Formula, Symmetry, Case, Theory, "net atomic charge of Pb from Bader analysis, defect charge state +1 [e]", "net atomic charge of Pb from Bader analysis, defect charge state -1 [e]", "net atomic charge of Pb from Bader analysis, defect charge state -2 [e]"
2H-WSe2, P63/mmc, Pb on W's site, r2SCAN+rVV10, 0.97, 0.96, 0.93